DFT results

Cd2Hg2Te3S (P1), -3% uniaxial strain along [001], other dimensions held | r²SCAN | energy relative to the unstrained cell 5.644 meV/atom | uniaxial stress, positive in tension -1.730 GPa
Ga3Al3P4N2 (P3m1, trigonal), -3.6% biaxial strain in the (11-20) plane, other dimensions held | r2SCAN+D4 | energy relative to the unstrained cell 41.10 meV/atom | mean in-plane stress, positive in tension -11.78 GPa
Mg4IrPtAl2 (P-6m2, hexagonal), +1% biaxial strain in the (0001) plane | r²SCAN (remark: doubtful) | energy relative to the unstrained cell 2.807 meV/atom
Cd4Se3Te (Cm, monoclinic), +2.4% biaxial strain in the (100) plane, other dimensions held | GGA-PBEsol | energy relative to the unstrained cell 10.11 meV/atom | mean in-plane stress, positive in tension 2.378 GPa
Hf3Zr3PdSb2 (P-62m, hexagonal), +4.5% biaxial strain in the (0001) plane, other dimensions held | PET-OMAD-S (machine-learned potential) | energy relative to the unstrained cell 64.60 meV/atom | mean in-plane stress, positive in tension 10.25 GPa
Zn4Cd6SeSTe8 (P1, triclinic), +0.5% biaxial strain in the (001) plane | MACE-MPA-0 (machine-learned potential) | energy relative to the unstrained cell 0.268 meV/atom | mean in-plane stress, positive in tension 0.268 GPa
ZrPtAl (P-62m), -2% uniaxial strain along [1-100] | CHGNet 0.3.0 (machine-learned potential) | energy relative to the unstrained cell 1.003 meV/atom | uniaxial stress, positive in tension -0.873 GPa
C2H6Cd (P21/c), +6.75% shear strain between [010] and [100] | r2SCAN+D3(BJ) | energy relative to the unstrained cell 0.759 meV/atom | shear stress 0.364 GPa
rhombohedral potassium niobate (R3m, rhombohedral), -4.5% biaxial strain in the (11-20) plane, other dimensions held | r²SCAN | energy relative to the unstrained cell 63.97 meV/atom | mean in-plane stress, positive in tension -20.89 GPa
NbVN2 (Pmm2, orthorhombic), +0.5% uniaxial strain along [010] | SevenNet-0 (machine-learned potential) | energy relative to the unstrained cell 0.262 meV/atom | uniaxial stress, positive in tension 1.683 GPa
Hf2Ni2AlAs (I-42d, tetragonal), +1% uniaxial strain along [001] | r²SCAN | energy relative to the unstrained cell 1.058 meV/atom | uniaxial stress, positive in tension 2.018 GPa
y-yttrium disilicate, -1% biaxial strain in the (010) plane | GGA-PBEsol | energy relative to the unstrained cell 1.532 meV/atom | mean in-plane stress, positive in tension -1.720 GPa
SrCaTi4O10 (P1), -1% biaxial strain in the (100) plane | rigid-ion Morse (force field) | energy relative to the unstrained cell 1.954 meV/atom | mean in-plane stress, positive in tension -2.402 GPa
MgBe3Ge4P8 (C2, monoclinic), -2.25% biaxial strain in the (001) plane, other dimensions held | r²SCAN (remark: doubtful: two programs disagree under PBEsol) | energy relative to the unstrained cell 13.39 meV/atom
AgCo4 (I4/m, tetragonal), +1.5% biaxial strain in the (001) plane | EAM (force field) | energy relative to the unstrained cell 1.188 meV/atom | mean in-plane stress, positive in tension 0.921 GPa
InGa4Al2Sb7 (R3m), -3% biaxial strain in the (0001) plane | GGA-PBEsol | energy relative to the unstrained cell 19.82 meV/atom | mean in-plane stress, positive in tension -3.675 GPa
MoCo5 (Cmmm), +1.5% biaxial strain in the (100) plane | MACE-MPA-0 (machine-learned potential) | energy relative to the unstrained cell 4.638 meV/atom | mean in-plane stress, positive in tension 4.146 GPa
NbMoTi2O8 (C222, orthorhombic), -4.5% biaxial strain in the (001) plane, other dimensions held | GGA-PBEsol (remark: doubtful) | energy relative to the unstrained cell 50.83 meV/atom | mean in-plane stress, positive in tension -14.67 GPa
Sr3Sb2O8 (R-3m, rhombohedral), +1% biaxial strain in the (0001) plane | PET-OMAD-S (machine-learned potential) | energy relative to the unstrained cell 1.029 meV/atom | mean in-plane stress, positive in tension 1.044 GPa
CaScSb2 (I4/mmm, tetragonal), +2.4% biaxial strain in the (001) plane | r2SCAN+rVV10 (remark: doubtful) | energy relative to the unstrained cell 8.734 meV/atom
HfTi2N3 (C2/m, monoclinic), -1% biaxial strain in the (010) plane | PET-OMat-S (machine-learned potential) | energy relative to the unstrained cell 3.642 meV/atom | mean in-plane stress, positive in tension -5.712 GPa
B2 LuZn (Pm-3m, cubic), -1.6% biaxial strain in the (001) plane | CHGNet 0.3.0 (machine-learned potential) | energy relative to the unstrained cell 1.807 meV/atom | mean in-plane stress, positive in tension -0.836 GPa
A15 niobium-tin (Pm-3n, cubic), +3% biaxial strain in the (001) plane | r²SCAN (remark: doubtful) | energy relative to the unstrained cell 19.02 meV/atom
stannite Cu2HgGeS4 (I-42m, tetragonal), -2% biaxial strain in the (110) plane | MACE-MPA-0+D3(BJ) (machine-learned potential) | energy relative to the unstrained cell 5.430 meV/atom | mean in-plane stress, positive in tension -2.217 GPa